Q: What does r²SCAN+SOC give for Cs_Rb in RbGaPH (P3m1) (substitution level 1/9)?
A: The energy of substitution is 0.11 eV.

Q: What does DFT (r2SCAN) give for O_C in beta-Mn-type Mo3Al2C (substitution level 1/4)?
A: The energy of substitution is -1.47 eV.

Task: estimate the optB88-vdW result for Sb_Sn in Rh3BSn (I4/mcm) (substitution level 1/6) (remark: doubtful: it includes the strain energy of another functional's geometry).
Answer: energy of substitution 0.52 eV

Task: estimate the hybrid DFT (HSE06) result for Fe_Co (next to 8 Ga) in Co3ZnGa2 intermetallic (P4/mmm) (substitution level 1/12) (remark: doubtful: it includes the strain energy of another functional's geometry).
Answer: energy of substitution 1.19 eV